Simulation summary

Calculations on a Zn atom (bonded to 4 O; to 5 O without the defect; 3.71 Å from the defect) at an O vacancy holding one H (charge +1; as H on metal; the missing O was bonded to 2 In and 2 Zn; nearest metals Zn at 1.9 Å, In at 2.0 Å, Zn at 2.3 Å, In at 2.4 Å and Zn at 3.3 Å) in a-InZnO (In:Zn = 1:2) with HSE06 on r²SCAN geometries (remark: such values missed their lab check; a learned potential made the glass) yield a ⁶⁷Zn C_Q of 14.5 MHz. Calculations on a 4-atom Ta cluster on bare ZrN(100) (unreacted with the surface) with RPBE (remark: the same calculation in r2SCAN+rVV10 missed its lab check; the program warned about an electronic state) yield an E_upright/heaped − E_flat of 2.29 eV. Calculations on an O atom (bonded to 1 In and 2 Ga; to 2 In and 2 Ga without the defect; 3.11 Å from the defect) at an O vacancy (charge 0; the missing O was bonded to 2 In and 2 Ga; nearest metals Ga at 1.6 Å, In at 1.8 Å, In at 2.5 Å, Ga at 2.8 Å and Zn at 2.9 Å) in amorphous In-Ga-Zn oxide (In:Ga:Zn = 2:3:1) with r²SCAN (remark: such values missed their lab check; a learned potential made the glass) yield an oxygen-17 quadrupolar coupling C_Q of 5.13 MHz and an electric field gradient asymmetry parameter of 0.82. Calculations on cleavage along the (0001) plane of hexagonal chromium disilicide (CrSi₂) (space group #180) (C40 type) with r²SCAN (remark: this method missed its lab check; leaves out plastic flow and lattice trapping) yield a critical mode-I stress intensity factor from the Griffith criterion of 1.23 MPa m^0.5. With r²SCAN, we obtain for cleavage on the (110) plane of ZrAl3 (space group I4/mmm) (D023 structure, a cut that shares one atomic plane's atoms between the two sides, with Al outermost on both sides) (remark: r2SCAN probably overstates the clean faces' magnetism; this cut was chosen for its relaxed work, and a flat one may break fewer bonds) a rigid decohesion energy at an opening of 0.15 Å of 0.093 J/m2, a rigid decohesion energy at an opening of 0.3 Å of 0.326 J/m2, a rigid decohesion energy at an opening of 0.45 Å of 0.640 J/m2, a rigid decohesion energy at an opening of 0.6 Å of 0.994 J/m2, a rigid decohesion energy at an opening of 0.66 Å of 1.140 J/m2 and a rigid decohesion energy at an opening of 0.8 Å of 1.480 J/m2. Calculations on S bound to the W vacancy in tetragonal tungsten silicide (WSi₂) (space group #139) (S in 5-fold Si coordination) with RPBE on rescaled r²SCAN geometries (remark: not checked against measurements) yield a binding energy of interstitial sulfur to the vacancy excluding ZPE (positive for attraction) of 4.60 eV and an Eb(S–vacancy) for interstitial S (positive = bound, incl. r²SCAN ZPE) of 4.63 eV. With r²SCAN on HSE06 geometries, we obtain for C on Si's site next to Hf on Si's site in β-Si3N4 (space group P63/m) (charge +1, spin 1/2, about C1 symmetry, nucleus: Hf with 5 N at 1.99 to 2.78 Å, part of the defect, 3.22 Å from the atom with the most spin) (remark: the isotropic part lacks core polarization) an A_iso(¹⁷⁷Hf) of -6.53 MHz and a ¹⁷⁷Hf anisotropic hyperfine parameter b (A∥ = a + 2b) of -0.38 MHz. Calculations on Zn at the Σ9 symmetric tilt grain boundary with [11̄0] tilt axis and (114) habit plane in fcc Rh (1 solute atom per 1.23 nm²) with r²SCAN (remark: not checked against measurements; the host has moments that may be an artifact; the fracture surfaces are metastable) yield a surface segregation energy from a substitutional site in bulk Rh, solute at its most stable site on either fracture surface (negative if bound) of -0.82 eV. With HSE, we obtain for a Zr–vacancy defect pair (Zr(Al)–v(Al)) in aluminium nitride (AlN) (net charge +1, electron spin 3/2, roughly Cs local symmetry) (remark: the ground state is unsure) a total aluminum spin population of 0.03 electrons, a total nitrogen spin population of 2.98 electrons and a total zirconium spin population of -0.01 electrons. With HSE06 on r²SCAN geometries, we obtain for an O atom (neighbours Ga at 1.85 Å (which has 4 O), Zn at 1.96 Å (3 O), Ga at 1.97 Å (5 O); 3.08 Å from the defect) at an O vacancy holding one H (charge 0; as H on metal; the missing O was bonded to 2 In and 2 Zn; nearest metals In at 2.0 Å, Zn at 2.2 Å, Zn at 2.2 Å, In at 2.2 Å and Ga at 2.7 Å) in low-density amorphous InGaZnO₄ (5.24 g/cm³) (remark: not checked against measurements; a learned potential made the glass; it may ionize in a larger cell; this form is never the stable one in HSE06) a ¹⁷O isotropic hyperfine coupling constant of -72.3 MHz, a ¹⁷O hyperfine coupling Axx (smallest-magnitude principal value) of -60.3 MHz, a ¹⁷O hyperfine tensor eigenvalue of second-largest magnitude of -60.5 MHz and a principal value of A(¹⁷O) with the largest magnitude of -96.2 MHz. With harmonic transition-state theory on rev-vdW-DF2, we obtain for CH₂CCH₂O(a) → CH₂CCH₂(a) + O(a) on the Co(0001) facet (remark: this method missed its lab check on barriers; the program warned about an electronic state) a log10 of the reverse rate coefficient in s⁻¹ per surface site at 300 °C, for unit coverages of the reacting species of 3.4. Calculations on cobalt interstitial in amorphous LaAlO₃ (total cell charge -1, mean over cells of the lowest-energy site) with r²SCAN (remark: a learned potential made the glass) yield a Bader charge of Co of -0.32 e and a total magnetic moment of 0.0 μB.